First-principles data

Within GGA-PBEsol, Ga₃AlAsSb₃ (space group #156) is found to have an E_f of -0.13 eV/atom.

Within MACE-MPA-0 (machine-learned potential), Pd₂In₃ (space group #164) (+1.2% [0001] uniaxial strain) is found to have an average volume per atom of 20.7 Å³/atom.